{"formula": "diamond cubic Si", "sg": "Fd-3m", "case": "N on Si's site next to Pt on Si's site, charge 0, spin 1/2, about C1 symmetry, nucleus: Si with 4 Si at 2.35 to 2.37 Å, 3.83 Å from the atom with the most spin", "xc": "HSE06", "remark": "this charge is never the stable one; the isotropic part lacks core polarization", "Si-29 contact hyperfine constant [MHz]": -39.2, "anisotropic part b of the silicon-29 hyperfine interaction (where A∥ = a + 2b) [MHz]": -4.50}